First-principles data

At the r2SCAN level, Y5Ir4Ge10 (space group P4/mbm, #127) shows a B0 of 127 GPa.